* K3MoO4 (I-43m): PBEsol energy of formation -1.79 eV per atom
* cubic V₆MnCo intermetallic (Pm3̄): SevenNet-l3i5 (machine-learned potential) bulk modulus 220 GPa
* Sn2BiScSe2S3 (Cm): OFR2 theoretical smallest direct gap 0.813 eV
* hexagonal CdIn₂HfO₆ (cadmium indium hafnium oxide) (P6̄m2): HSE06 theoretical band gap 0.00 eV
* orthorhombic Mo₂InGaO₈ (molybdenum indium gallium oxide) (Imm2): WC density of states within about 0.4 eV of the Fermi level 0.367 states/eV per atom, spin polarisation near the Fermi level 37.96 %, largest spin moment on one atom 1.008 μB
* wurtzite-derived N₃PZn₂, (001) biaxial strain, ε = -1%: HSE06 longest distance from N to its first shell of neighbours 1.715 Å, strain normal to the (001) plane 0.596 %
* monoclinic MnO₄ (manganese oxide) (P2/m), FM spin arrangement: rev-vdW-DF2 volume 10.3 Å³ per atom
* tetragonal MnNi₅Ga₂ intermetallic (I4/mmm): r2SCAN (remark: not the ground state) net moment 0.68 μB per atom
* tetragonal O (P4₂/mnm): r2SCAN+D3(BJ) lattice constant a 4.561 Å, density 1.481 g/cm³, mean distance to the nearest neighbour 1.206 Å [observed: O2 (solid): density 1.33 g/cm³ (55 K, from structural data)]
* orthorhombic AuCo₂Sn₂ intermetallic (Pmma): r2SCAN lattice constant a 5.418 Å, lattice constant b 4.191 Å, lattice constant c 7.247 Å, density 11.14 g/cm³, mean distance to the nearest neighbour 2.607 Å
* RbMnBiCl6 (P312), on the lattice of CsMnBiCl6: HSE06 net moment 0.56 μB per atom
* monoclinic C₅H₄N₂O₂ (P2₁/m): DD-RSH-CAM theoretical smallest direct gap 6.646 eV